Computed values

crystal  symmetry  theory  remark  relative energy taking the Cm atomic ordering with 100% unlike-species pairs as zero [meV atom⁻¹]
monoclinic Ag-Cu-Al compound Ag2CuAl  P2/m, no. 10  DFT (LDA)  doubtful: it includes the strain energy of another functional's geometry  14.88